{"compound": "Mn1 Nb1 Si1", "space_group": "P-62m", "method": "r²SCAN", "permittivity at 633 nm (ε1)": 3.8, "permittivity at 633 nm (ε2)": 22}
{"compound": "B4 Ca1 Pd12", "space_group": "Im-3", "method": "r²SCAN", "permittivity at 633 nm (ε1)": -4.6, "permittivity at 633 nm (ε2)": 23}
{"compound": "As1 Ca1 P1 Pd2", "space_group": "I4mm", "method": "r²SCAN", "permittivity at 633 nm (ε1)": 1.4, "permittivity at 633 nm (ε2)": 16}
{"compound": "Au1 Ni2 Sn1", "space_group": "Pmmn", "method": "r²SCAN", "permittivity at 633 nm (ε1)": 0.03, "permittivity at 633 nm (ε2)": 11}